Simulation summary

ωB97M-V//ωB97X-D3(BJ) run on intermediate of the gas-phase protolysis Ru(CH3)Cp(CO)2 + CH3CH2OH → Ru(CH3CH2O)Cp(CO)2 + CH4, singlet, in which the incoming O or N is bound to a CO's carbon, off the path (remark: not checked against measurements) finished: enthalpy relative to the separated reactants at 298 K = 43.4 kJ/mol
RPBE on rescaled r²SCAN geometries run on C1 W2 (P-31m), O bound to the C vacancy, the lowest of the inequivalent C sites, O next to 4 W and 2 C (remark: not checked against measurements; includes the vacancy's move to another kind of site) finished: ZPE-uncorrected E_bind(O_i–vacancy) with attraction taken as positive = 0.74 eV, Eb(O–vacancy) for interstitial O (positive = bound, incl. r²SCAN ZPE) = 0.72 eV
rev-vdW-DF2 run on α-cristobalite SiO2(101) with 4.9 single silanols per nm², band of the O-H stretch of OH bonded to Hf (the 2nd highest in wavenumber of 3 such; one mode per cell) at the reacting site before the step Hf-O-H* + Hf(NMe2)4 → Hf-O-Hf(NMe2)3* + HNMe2 (earlier: HfCl4 binds at O-H and loses Cl as HCl, then H2O replaces the grafted group's Cl with OH, releasing HCl (three times)), 1.6 nm² cell (remark: not checked against measurements) finished: surface-normal component of the infrared intensity per cell = 0.9 km/mol
LAK on r²SCAN geometries run on amorphous InGaZnO_x (In/Ga/Zn molar ratio 5/1/3), In atom (bonded to 5 O; 3.08 Å from the defect) at interstitial H (charge -1; as a hydroxyl; nearest metals Zn at 2.6 Å, In at 2.6 Å, Ga at 2.6 Å, Zn at 2.6 Å and Ga at 2.7 Å) (remark: such values missed their lab check, which had only other elements; a learned potential made the glass; it may ionize in a larger cell; metals trap two of the electrons, and in HSE06 such forms are almost never as stable as charge +1; includes a lasting rearrangement of the glass) finished: ¹¹⁵In nuclear quadrupole coupling constant (C_Q) = -165 MHz
rev-vdW-DF2 run on NH3 adsorbed on Rh(100) (remark: this method missed its lab check) finished: adsorption energy E_ads (negative = bound) = -1.17 eV
rev-vdW-DF2 run on solid Hf(C6H6NO)2(OtBu)2 (C6H6NO has SMILES [O-]Cc1ccccn1), molecular crystal, space group P21/c, 8 formula units per primitive cell, hypothetical packing copied from the Ti analogue (remark: this method missed its lab check on differences between like compounds; this functional's sublimation energies depend on the pseudopotentials) finished: E_sub (no ZPE or thermal corrections) = 155.9 kJ/mol, latent heat of sublimation at 298 K, estimated by subtracting 2RT from the static energy = 150.9 kJ/mol, static sublimation energy without molecular relaxation = 166.0 kJ/mol, monomer relaxation energy E(optimized) − E(crystal geometry) = -10.1 kJ/mol
scalar-relativistic LDA run on an isolated pair of neutral Lu and Re atoms, lowest electronic state found, head-on collision, by centre-of-mass energy (remark: not checked against measurements) finished: turning-point distance for a collision energy of 300 eV = 0.967 Å, turning-point distance for a collision energy of 1000 eV = 0.750 Å, turning-point distance for a collision energy of 3000 eV = 0.573 Å
LAK on r²SCAN geometries run on amorphous InGaZnO4, O atom (neighbours Zn at 2.05 Å (which has 4 O), In at 2.08 Å (5 O), In at 2.12 Å (5 O), In at 2.23 Å (5 O); 4.55 Å from the defect) at an O vacancy holding one H (charge 0; as H on metal; the missing O was bonded to 1 In, 2 Ga and 1 Zn; nearest metals Ga at 1.8 Å, Zn at 2.1 Å, In at 2.3 Å, Ga at 2.4 Å and In at 3.3 Å) (remark: a learned potential made the glass; it may ionize in a larger cell; this form is never the stable one in HSE06) finished: integrated s spin density within the atom's PAW sphere = 0.010 electrons, α minus β p-electron population in the atom's PAW sphere = 0.053 electrons
r²SCAN+rVV10//rev-vdW-DF2 run on reaction Ru(PhEt)(chd)* → Ru(chd)* + PhEt* on Ru(0001) precovered with 3.8 NH per nm², 1.59 nm² cell, PhEt: ethylbenzene, chd: 1,3-cyclohexadiene (remark: the same calculation in rev-vdW-DF2 missed its lab check on clean surfaces' barriers; the clean surface's value is doubtful) finished: difference in gas-referenced transition-state energy between the covered and clean surfaces (covered − clean) = 0.40 eV
PBEsol on r²SCAN geometries run on N1 V1 (P-6m2), vacancy-mediated migration of Al, starting from Al on N's site and a vacancy of N, whose lowest pair has Al moved to V's site (remark: not checked against measurements; a structure wasn't relaxed in its final electronic state; the host rearranges differently round the pair and the lone vacancy) finished: solute–vacancy binding energy (positive = attractive) = 0.73 eV
HSE06 run on ordered In0.25Al0.75As (P-43m), Mg-for-Al substitution, an ordered alloy (remark: not checked against measurements) finished: highest stable charge state = 0.00 e, lower limit of the stable charge states = -1 e
r²SCAN on r²SCAN+rVV10 geometries run on bare Ti(0001) surface, O atom (in C2H5O; bonded to C, and to 3 Ti of the surface) of reacted EtOH (split into C2H5O (on Ti) and H (on Ti)), coverage 0.84 per nm² (remark: other products may be lower) finished: initial-state Bader charge of O (no core hole) = -1.28 e, Bader charge of O with the core hole (hole charge included) = -0.80 e, adsorbate Bader electron gain in the core-hole state (overstates charge transfer) = 0.41
RPBE on r²SCAN geometries run on Be_Ru in a-Ru37Ta37N26, mean over sites (remark: not checked against measurements; a learned potential made the glass; only 1 site gave a value; sites were chosen for an easy hop of the host's atom) finished: Eb(solute–V_Ru), neighbouring pair, positive for attraction = 0.47 eV, relative activation energy for vacancy hopping vs Ru (barrier difference less binding) = -1.17 eV
HSE06 run on Mg1 O1 (Fm-3m), complex formed by a Li-for-Mg substitution and a Na-for-Mg substitution, in its lowest form at each charge (remark: the supercell may bias an open shell's anisotropy; not checked against measurements) finished: ΔE_form at ε_vol = -1.5% (hydrostatic), q = -1, EF at VBM = 95 meV, ΔE_form at ε_vol = +1.5% (hydrostatic), q = -1, EF at VBM = -99 meV, ΔEf at -2% biaxial strain in the (001) plane, lowest-energy defect orientation, q = -1, EF = E_VBM = 95 meV, ΔEf at +2% biaxial strain in the (001) plane, lowest-energy defect orientation, q = -1, EF = E_VBM = -242 meV, ΔE_form (-1% strain, uniaxial stress ∥ [110], q = -1, EF at VBM, most stable orientation) = -21 meV, ΔE_form (+1% strain, uniaxial stress ∥ [110], q = -1, EF at VBM, most stable orientation) = -113 meV
binary-encounter-Bethe (BEB) theory on G0W0 levels//ωB97X-D3(BJ) run on gaseous TaBr5, name: tantalum pentabromide (remark: not checked against measurements) finished: total EI cross section (12 eV) = 1.34 Å², total EI cross section (15 eV) = 5.83 Å², total EI cross section (20 eV) = 12.7 Å², total EI cross section (30 eV) = 20.6 Å², total EI cross section (50 eV) = 25.6 Å², total EI cross section (70 eV) = 25.8 Å²
ωB97M-V/SMD//B3LYP-D4 run on Si-C bond-breaking step in wet etching of low-k SiCOH (modeled by the SiF3-CH3 cluster) by HF in water, 3 further explicit waters, etchant at 1 mol/L, associative path (remark: this method missed its lab check) finished: product-complex free energy at 25 °C, referenced to the free reactants = -75.7 kJ/mol
HSE06 on r²SCAN geometries run on amorphous oxide of In and Zn in the atomic ratio 1:5, In atom (with a share of the trapped electrons; neighbours O at 2.13, 2.22, 2.29 and 2.34 Å; nearest metal Zn at 2.55 Å; 1.93 Å from the defect) at an O vacancy with one H 4.0 Å away (charge -1; as H on metal; the missing O was bonded to 4 Zn; the metals nearest to the vacant site are In at 1.9 Å, Zn at 2.0 Å, Zn at 2.0 Å, Zn at 2.0 Å and In at 3.2 Å) (remark: such values missed their lab check, which had only other elements; a learned potential made the glass; it may ionize in a larger cell; metals trap two of the electrons, and in HSE06 such forms are almost never as stable as charge +1) finished: ¹¹⁵In nuclear quadrupole coupling constant (C_Q) = -401 MHz, quadrupolar asymmetry = 0.47
PBEsol + Landauer transport run on Co at the Σ19 (331)[1-10] symmetric tilt grain boundary in fcc Cu, substituting for Cu, 3.59 solute atoms per nm² (remark: the same calculation in r2SCAN missed its lab check on pure metals' clean boundaries; the solute hardly binds there; the solute's site lies off the boundary plane; what a magnetic solute adds depends strongly on the functional; may not be converged) finished: excess specific resistance relative to the clean boundary = 0.161 fΩ m², areal resistance = 0.413 fΩ m², average probability of electron reflection = 32.3 %, area-normalized Landauer conductance = 0.7829 ×10¹⁵ S/m²
PBEsol on HSE06 geometries run on monoclinic Ga2O3, complex formed by a Be-for-Ga substitution and a Ge-for-Ga substitution, charge +1, spin 1/2, on the Ga site with 4 O at a mean 1.84 Å and the Ga site with 4 O at a mean 1.84 Å, about C1 symmetry, nucleus: Ga with 6 O at 1.94 to 2.09 Å, 4.17 Å from the atom with the most spin finished: ⁶⁹Ga quadrupolar coupling constant CQ = 8.78 MHz, Voronoi spin population of the atom = 0.000 electrons
HSE06 run on O_i point defect near the interface of a-HfO2 on a-InGaZnO4, 3.2 Å into the amorphous HfO2 from interface 2, bonded to 1 Hf + 1 O at charge +2, bonded to 1 Ga + 2 In + 1 Zn at charge -2 (remark: one site in one model; the defect moves or rebonds away from this site; its depth differs with its charge) finished: integrated spin density in charge state -2 = 0.00 μ_B, d(O–Ga), shortest bond of the O atom, q = -2 = 1.952 Å, partial charge of the oxygen atom from intrinsic atomic orbitals, charge state -2 = -0.90 e
r2SCAN run on amorphous InGaZnO_x (In/Ga/Zn molar ratio 3/1/1), O atom (bonded to 3 In and 1 Zn; 3.77 Å from the defect) at an O vacancy holding one H (charge +1; as H on metal; the missing O was bonded to 2 In and 2 Zn; nearest metals Zn at 1.9 Å, Zn at 1.9 Å, In at 2.1 Å, In at 2.5 Å and Zn at 3.7 Å) (remark: such values missed their lab check; a learned potential made the glass) finished: ¹⁷O quadrupole coupling constant (C_Q) = -1.65 MHz, quadrupolar asymmetry = 0.30
binary-encounter-Bethe (BEB) theory on G0W0 levels//ωB97X-D3(BJ) run on gaseous Fe(CO)3(PH3), name: tricarbonyl(phosphine)iron (remark: not checked against measurements; a ground state's spin is unsure) finished: maximum total EI cross section = 18.4 Å², electron energy at the peak of the ionisation cross section = 88 eV
r²SCAN+rVV10 run on CF4/chlorinated m-HfO2(-111) with 2.3 terminal + 6.9 bridging Cl nm⁻², coverage 0.76 per nm², intact finished: adsorbate net charge from Bader analysis = -0.01 e, adsorbate-induced shift of the vacuum level = -0.05 eV
G0W0@ωB97X-D3(BJ)//ωB97X-D3(BJ) run on gaseous Hf(O)H2, name: dihydridooxohafnium (remark: not checked against measurements) finished: binding energy of occupied level 1 counted down from the HOMO, degenerate levels counted once = 10.4 eV, binding energy of occupied level 2 counted down from the HOMO, degenerate levels counted once = 11.2 eV, binding energy of occupied level 3 counted down from the HOMO, degenerate levels counted once = 11.4 eV, binding energy of occupied level 4 counted down from the HOMO, degenerate levels counted once = 11.4 eV, binding energy of occupied level 5 counted down from the HOMO, degenerate levels counted once = 11.7 eV, binding energy of occupied level 6 counted down from the HOMO, degenerate levels counted once = 26.3 eV
r²SCAN+rVV10 run on otherwise bare GaAs(110), reaction Cl* + H* → HCl(g) (recombinative desorption) at two bonded surface atoms (Ga-Cl and As-H), 1.35 nm² cell finished: Bader net atomic charge on the reacting As atom, transition state = -0.67 e, Bader net atomic charge on the reacting Ga atom, transition state = 0.85 e, Bader net atomic charge on the reacting H atom, transition state = 0.20 e, Bader net atomic charge on the reacting Cl atom, transition state = -0.51 e
HSE06-D3(BJ)//r²SCAN+rVV10 with a ωB97M-V cluster correction run on β-Si3N4(0001) functionalized with 6.0 NH2 and 6.0 NH per square nanometer, reaction N-H* + SiMe4 → N-SiMe3* + CH4 (first ligand exchange), 1.50 nm² cell (remark: not checked against measurements) finished: pre-reaction adsorption energy (negative = energetically favorable) = -0.46 eV, energy of reaction ΔEr (reactants and products both separated) = -1.08 eV, E(adsorbed products before desorption) − E(separated reactants) = -1.22 eV, desorption energy of the gas-phase product = 0.15 eV
optB88-vdW//rev-vdW-DF2 run on (CH3)2NNH2* → CH3N(CH2)NH2* + H* on Mo(110) precovered with 3.6 PF3/nm², 1.12 nm² cell (remark: the same calculation in rev-vdW-DF2 missed its lab check on clean surfaces' barriers) finished: forward activation barrier from the adsorbed reactant = 0.72 eV, difference in gas-referenced transition-state energy between the covered and clean surfaces (covered − clean) = -0.39 eV
LAK on r²SCAN geometries run on amorphous oxide of In and Ga in the atomic ratio 1:5, Ga atom (bonded to 4 O; 3.67 Å from the defect) at an O vacancy (charge +2; the missing O was bonded to 3 Ga; nearest metals Ga at 1.9 Å, Ga at 1.9 Å, Ga at 2.0 Å, Ga at 3.5 Å and Ga at 3.6 Å) (remark: such values missed their lab check; a learned potential made the glass) finished: C_Q(⁷¹Ga) = 12.8 MHz
HSE06-D3(BJ) on r²SCAN+rVV10 geometries run on a bilayer of ZrSSe (S-Zr-Se from the bottom) on GaSe in AbbA BcA stacking, sites lettered from the bottom, anions in capitals, strained to a common lattice (remark: not checked against measurements) finished: electrostatic potential difference (vacuum above minus vacuum below) = -69.7 mV
r2SCAN run on cubic Y2O3, Zr-for-Y substitution, on the Y site with 6 O neighbours at a mean 2.28 Å, net spin 0 μB at charge +1 and 1 μB at charge 0, in a metastable form at charge +1 (remark: the host also self-traps holes; such barriers missed their lab check, and real ones can be far lower) finished: classical hole trapping barrier from configuration-coordinate potential energy curves, defect charge 0 before capture = 2.08 eV
G0W0@ωB97X-D3(BJ)//ωB97X-D3(BJ) run on gaseous Ga(SMe)3, name: tris(methanethiolato)gallium (remark: not checked against measurements) finished: binding energy of occupied level 14 counted down from the HOMO, degenerate levels counted once = 26.3 eV
PBEsol run on diffusion of the interstitial N along the coincidence interface of RuAl(110) with N-terminated TiN(111), matched at 13:21 surface cells, rotated by 11.3°, TiN strained by 1.7% and -1.2% (remark: the same calculation in r2SCAN missed its lab check; an idealized interface) finished: defect segregation energy, E_seg, from the RuAl bulk to the boundary (negative for attraction) = -0.25 eV